At the r2SCAN level, rhombohedral RhPS (No. 146) (temperature: 300) shows a maximum directional lattice thermal conductivity at 300 K from the Boltzmann transport equation with r2SCAN of 39.81 W/m-K, a minimum principal component of κph(300 K) from the BTE at the r²SCAN level of 37.01 W/m-K, a r2SCAN Boltzmann-transport lattice thermal conductivity anisotropy (highest/lowest direction) at 300 K of 1.08, a mean κ_lat at 300 K with no phonon–isotope scattering (r2SCAN phonon BTE) of 38.50 W/m-K, an average phonon broadening relative to mode frequency at 300 K from the BTE with the r2SCAN functional of 0.2 % and a ratio of coherence conductivity κc to total lattice thermal conductivity κL at 300 K (BTE with the r2SCAN functional) of 0.0 %.

According to r2SCAN+rVV10, monoclinic HgCa3O4 (No. 12) (temperature: 300) has a maximum directional lattice thermal conductivity at 300 K from the Boltzmann transport equation with r2SCAN of 12.21 W/m-K, a κ_lat along the lowest-conductivity axis (T = 300 K, r2SCAN+rVV10) of 6.86 W/m-K, a maximum-to-minimum directional phonon thermal conductivity ratio at 300 K from vdW-corrected r²SCAN of 1.8, a mean κ_lat at 300 K with no phonon–isotope scattering (r2SCAN phonon BTE) of 10.15 W/m-K, a r2SCAN+vdW average phonon linewidth-to-frequency ratio at 300 K of 1.7 % and a ratio of coherence conductivity κc to total lattice thermal conductivity κL at 300 K (BTE with the r2SCAN functional) of 3 %.

According to r2SCAN, marcasite-type OsP2 (Pnnm) (temperature: 300) has a maximum directional lattice thermal conductivity at 300 K from the Boltzmann transport equation with r2SCAN of 40.38 W/m-K, a lattice thermal conductivity along the least conductive direction at 300 K (r2SCAN) of 37.70 W/m-K, a maximum-to-minimum directional phonon thermal conductivity ratio at 300 K from the r²SCAN functional of 1.1, a mean κ_lat at 300 K with no phonon–isotope scattering (r2SCAN phonon BTE) of 39.79 W/m-K, a mean relative phonon linewidth at 300 K (r2SCAN) of 0.5 % and a ratio of coherence conductivity κc to total lattice thermal conductivity κL at 300 K (BTE with the r2SCAN functional) of 0.0 %.

At the r2SCAN level, hexagonal RhAlO3 (No. 194) (temperature: 300, grain: 20) shows a maximum directional lattice thermal conductivity at 300 K from the Boltzmann transport equation with r2SCAN of 102.85 W/m-K, a minimum principal component of κph(300 K) from the BTE at the r²SCAN level of 50.10 W/m-K, a r2SCAN Boltzmann-transport lattice thermal conductivity anisotropy (highest/lowest direction) at 300 K of 2.05, a mean κ_lat at 300 K with no phonon–isotope scattering (r2SCAN phonon BTE) of 85.36 W/m-K, an average phonon broadening relative to mode frequency at 300 K from the BTE with the r2SCAN functional of 0.5 % and a ratio of coherence conductivity κc to total lattice thermal conductivity κL at 300 K (BTE with the r2SCAN functional) of 0.0 %.

According to r2SCAN, rhombohedral AgLaO2 (No. 166) (temperature: 300) has a maximum directional lattice thermal conductivity at 300 K from the Boltzmann transport equation with r2SCAN of 9.39 W/m-K, a minimum principal component of κph(300 K) from the BTE at the r²SCAN level of 7.86 W/m-K, a r2SCAN Boltzmann-transport lattice thermal conductivity anisotropy (highest/lowest direction) at 300 K of 1.20, a mean κ_lat at 300 K with no phonon–isotope scattering (r2SCAN phonon BTE) of 8.40 W/m-K, an average phonon broadening relative to mode frequency at 300 K from the BTE with the r2SCAN functional of 2.6 % and a ratio of coherence conductivity κc to total lattice thermal conductivity κL at 300 K (BTE with the r2SCAN functional) of 1 %.

At the r2SCAN level, monoclinic KTaP2O8 (No. 15) (temperature: 300) shows a maximum directional lattice thermal conductivity at 300 K from the Boltzmann transport equation with r2SCAN of 1.27 W/m-K, a mean κ_lat at 300 K with no phonon–isotope scattering (r2SCAN phonon BTE) of 0.96 W/m-K, a Γ_4ph/Γ_total of heat-carrying phonons at 300 K (r2SCAN, BTE) of 29 % and a phonon mean-free-path at a normalised accumulated thermal conductivity of 0.5 at 300 K (Peierls–Boltzmann equation, r²SCAN) of 2.7 nm.

At the r2SCAN level, Dy2OSe2 (Pnma) (temperature: 300) shows a maximum directional lattice thermal conductivity at 300 K from the Boltzmann transport equation with r2SCAN of 5.23 W/m-K, a mean κ_lat at 300 K with no phonon–isotope scattering (r2SCAN phonon BTE) of 3.01 W/m-K, a Γ_4ph/Γ_total of heat-carrying phonons at 300 K (r2SCAN, BTE) of 5 % and a phonon mean-free-path at a normalised accumulated thermal conductivity of 0.5 at 300 K (Peierls–Boltzmann equation, r²SCAN) of 24.0 nm.

At the r2SCAN level, β-NbBiO4 (temperature: 300) shows a maximum directional lattice thermal conductivity at 300 K from the Boltzmann transport equation with r2SCAN of 2.09 W/m-K, a mean κ_lat at 300 K with no phonon–isotope scattering (r2SCAN phonon BTE) of 1.87 W/m-K, a Γ_4ph/Γ_total of heat-carrying phonons at 300 K (r2SCAN, BTE) of 11 % and a phonon mean-free-path at a normalised accumulated thermal conductivity of 0.5 at 300 K (Peierls–Boltzmann equation, r²SCAN) of 13.1 nm.

At the r2SCAN level, Zn3ScGaO6 (R3m) shows a maximum directional lattice thermal conductivity at 300 K from the Boltzmann transport equation with r2SCAN of 23.61 W/m-K, a phonon mean-free-path at a normalised accumulated thermal conductivity of 0.5 at 300 K (Peierls–Boltzmann equation, r²SCAN) of 73.4 nm, a mean κ_lat at 300 K with no phonon–isotope scattering (r2SCAN phonon BTE) of 19.81 W/m-K and a Γ_4ph/Γ_total of heat-carrying phonons at 300 K (r2SCAN, BTE) of 7 %.

According to r2SCAN, tetragonal GaZn2CuS4 (No. 82) (temperature: 300) has a maximum directional lattice thermal conductivity at 300 K from the Boltzmann transport equation with r2SCAN of 16.13 W/m-K, a mean κ_lat at 300 K with no phonon–isotope scattering (r2SCAN phonon BTE) of 16.34 W/m-K, a Γ_4ph/Γ_total of heat-carrying phonons at 300 K (r2SCAN, BTE) of 15 % and a phonon mean-free-path at a normalised accumulated thermal conductivity of 0.5 at 300 K (Peierls–Boltzmann equation, r²SCAN) of 275.4 nm.

At the r2SCAN level, monoclinic HfF4 (temperature: 300) shows a maximum directional lattice thermal conductivity at 300 K from the Boltzmann transport equation with r2SCAN of 3.12 W/m-K, a mean κ_lat at 300 K with no phonon–isotope scattering (r2SCAN phonon BTE) of 2.66 W/m-K, a Γ_4ph/Γ_total of heat-carrying phonons at 300 K (r2SCAN, BTE) of 11 % and a phonon mean-free-path at a normalised accumulated thermal conductivity of 0.5 at 300 K (Peierls–Boltzmann equation, r²SCAN) of 31.7 nm.

At the r2SCAN level, gamma′-V2O5 (temperature: 300) shows a maximum directional lattice thermal conductivity at 300 K from the Boltzmann transport equation with r2SCAN of 3.25 W/m-K, a mean κ_lat at 300 K with no phonon–isotope scattering (r2SCAN phonon BTE) of 2.44 W/m-K, a Γ_4ph/Γ_total of heat-carrying phonons at 300 K (r2SCAN, BTE) of 31 % and a phonon mean-free-path at a normalised accumulated thermal conductivity of 0.5 at 300 K (Peierls–Boltzmann equation, r²SCAN) of 4.0 nm.

According to r2SCAN, marcasite-type OsSb2 (temperature: 300, grain: 50) has a maximum directional lattice thermal conductivity at 300 K from the Boltzmann transport equation with r2SCAN of 26.88 W/m-K, a minimum principal component of κph(300 K) from the BTE at the r²SCAN level of 24.55 W/m-K, a r2SCAN Boltzmann-transport lattice thermal conductivity anisotropy (highest/lowest direction) at 300 K of 1.09, a mean κ_lat at 300 K with no phonon–isotope scattering (r2SCAN phonon BTE) of 26.38 W/m-K, an average phonon broadening relative to mode frequency at 300 K from the BTE with the r2SCAN functional of 0.3 % and a ratio of coherence conductivity κc to total lattice thermal conductivity κL at 300 K (BTE with the r2SCAN functional) of 0.0 %.

At the r2SCAN+rVV10 level, Tl2Ge2Se5 (C2/c) (temperature: 300) shows a maximum directional lattice thermal conductivity at 300 K from the Boltzmann transport equation with r2SCAN of 0.32 W/m-K, a mean κ_lat at 300 K with no phonon–isotope scattering (r2SCAN phonon BTE) of 0.29 W/m-K, a Γ_4ph/Γ_total of heat-carrying phonons at 300 K (r2SCAN, BTE) of 18 % and a phonon mean-free-path at a normalised accumulated thermal conductivity of 0.5 at 300 K (Peierls–Boltzmann equation, r²SCAN) of 17.7 nm.

At the r2SCAN level, hexagonal Sc3BiY2O9 (No. 185) (temperature: 300) shows a maximum directional lattice thermal conductivity at 300 K from the Boltzmann transport equation with r2SCAN of 5.90 W/m-K, a mean κ_lat at 300 K with no phonon–isotope scattering (r2SCAN phonon BTE) of 5.68 W/m-K, a Γ_4ph/Γ_total of heat-carrying phonons at 300 K (r2SCAN, BTE) of 6 % and a phonon mean-free-path at a normalised accumulated thermal conductivity of 0.5 at 300 K (Peierls–Boltzmann equation, r²SCAN) of 81.6 nm.

According to r2SCAN, CaTiO3 (R3c) (temperature: 300) has a maximum directional lattice thermal conductivity at 300 K from the Boltzmann transport equation with r2SCAN of 5.28 W/m-K, a minimum principal component of κph(300 K) from the BTE at the r²SCAN level of 4.91 W/m-K, a r2SCAN Boltzmann-transport lattice thermal conductivity anisotropy (highest/lowest direction) at 300 K of 1.07, a mean κ_lat at 300 K with no phonon–isotope scattering (r2SCAN phonon BTE) of 5.05 W/m-K, an average phonon broadening relative to mode frequency at 300 K from the BTE with the r2SCAN functional of 3.4 % and a ratio of coherence conductivity κc to total lattice thermal conductivity κL at 300 K (BTE with the r2SCAN functional) of 17 %.

According to r2SCAN, hexagonal RhCuO2 (No. 194) (temperature: 300) has a maximum directional lattice thermal conductivity at 300 K from the Boltzmann transport equation with r2SCAN of 86.60 W/m-K, a mean κ_lat at 300 K with no phonon–isotope scattering (r2SCAN phonon BTE) of 88.30 W/m-K, a Γ_4ph/Γ_total of heat-carrying phonons at 300 K (r2SCAN, BTE) of 13 % and a phonon mean-free-path at a normalised accumulated thermal conductivity of 0.5 at 300 K (Peierls–Boltzmann equation, r²SCAN) of 126.6 nm.

According to r2SCAN, monoclinic TaAlO4 (No. 13) (temperature: 300) has a maximum directional lattice thermal conductivity at 300 K from the Boltzmann transport equation with r2SCAN of 14.19 W/m-K, a minimum principal component of κph(300 K) from the BTE at the r²SCAN level of 7.94 W/m-K, a r2SCAN Boltzmann-transport lattice thermal conductivity anisotropy (highest/lowest direction) at 300 K of 1.79, a mean κ_lat at 300 K with no phonon–isotope scattering (r2SCAN phonon BTE) of 11.50 W/m-K, an average phonon broadening relative to mode frequency at 300 K from the BTE with the r2SCAN functional of 1.3 % and a ratio of coherence conductivity κc to total lattice thermal conductivity κL at 300 K (BTE with the r2SCAN functional) of 4 %.

At the r2SCAN+rVV10 level, tetragonal BiMg2RbTe (No. 107) (temperature: 300) shows a maximum directional lattice thermal conductivity at 300 K from the Boltzmann transport equation with r2SCAN of 1.93 W/m-K, a minimum principal component of κph(300 K) from the BTE at the r²SCAN level of 0.62 W/m-K, a r2SCAN Boltzmann-transport lattice thermal conductivity anisotropy (highest/lowest direction) at 300 K of 3.11, a mean κ_lat at 300 K with no phonon–isotope scattering (r2SCAN phonon BTE) of 1.53 W/m-K, a ratio of coherence conductivity κc to total lattice thermal conductivity κL at 300 K (BTE with the r2SCAN functional) of 4 % and a Γ_4ph/Γ_total of heat-carrying phonons at 300 K (r2SCAN, BTE) of 17 %.

At the r2SCAN level, monoclinic CuCsTeO3 (No. 11) (temperature: 300) shows a maximum directional lattice thermal conductivity at 300 K from the Boltzmann transport equation with r2SCAN of 0.77 W/m-K, a minimum principal component of κph(300 K) from the BTE at the r²SCAN level of 0.39 W/m-K, a r2SCAN Boltzmann-transport lattice thermal conductivity anisotropy (highest/lowest direction) at 300 K of 1.99, a mean κ_lat at 300 K with no phonon–isotope scattering (r2SCAN phonon BTE) of 0.60 W/m-K, a mean relative phonon linewidth at 300 K (r2SCAN) of 6.9 % and a relative coherence contribution to the lattice thermal conductivity at 300 K (r2SCAN) of 33 %.

According to r2SCAN, rhombohedral HgMg4O5 (No. 166) (temperature: 300) has a maximum directional lattice thermal conductivity at 300 K from the Boltzmann transport equation with r2SCAN of 18.93 W/m-K, a mean κ_lat at 300 K with no phonon–isotope scattering (r2SCAN phonon BTE) of 15.87 W/m-K, a Γ_4ph/Γ_total of heat-carrying phonons at 300 K (r2SCAN, BTE) of 10 % and a phonon mean-free-path at a normalised accumulated thermal conductivity of 0.5 at 300 K (Peierls–Boltzmann equation, r²SCAN) of 21.6 nm.

At the r2SCAN level, Li2MgPdO3 (Pmmn) (temperature: 300) shows a maximum directional lattice thermal conductivity at 300 K from the Boltzmann transport equation with r2SCAN of 27.46 W/m-K, a mean κ_lat at 300 K with no phonon–isotope scattering (r2SCAN phonon BTE) of 14.64 W/m-K, a Γ_4ph/Γ_total of heat-carrying phonons at 300 K (r2SCAN, BTE) of 7 % and a phonon mean-free-path at a normalised accumulated thermal conductivity of 0.5 at 300 K (Peierls–Boltzmann equation, r²SCAN) of 24.8 nm.

At the r2SCAN level, cubic Sc2BeS4 (No. 227) (temperature: 300, grain: 50) shows a maximum directional lattice thermal conductivity at 300 K from the Boltzmann transport equation with r2SCAN of 9.79 W/m-K, a minimum principal component of κph(300 K) from the BTE at the r²SCAN level of 9.79 W/m-K, a r2SCAN Boltzmann-transport lattice thermal conductivity anisotropy (highest/lowest direction) at 300 K of 1.00, a mean κ_lat at 300 K with no phonon–isotope scattering (r2SCAN phonon BTE) of 9.86 W/m-K, an average phonon broadening relative to mode frequency at 300 K from the BTE with the r2SCAN functional of 1.0 % and a ratio of coherence conductivity κc to total lattice thermal conductivity κL at 300 K (BTE with the r2SCAN functional) of 3 %.

At the r2SCAN level, HoInO3 (P63cm) shows a maximum directional lattice thermal conductivity at 300 K from the Boltzmann transport equation with r2SCAN of 12.10 W/m-K, a phonon mean-free-path at a normalised accumulated thermal conductivity of 0.5 at 300 K (Peierls–Boltzmann equation, r²SCAN) of 134.2 nm, a mean κ_lat at 300 K with no phonon–isotope scattering (r2SCAN phonon BTE) of 11.24 W/m-K and a Γ_4ph/Γ_total of heat-carrying phonons at 300 K (r2SCAN, BTE) of 4 %.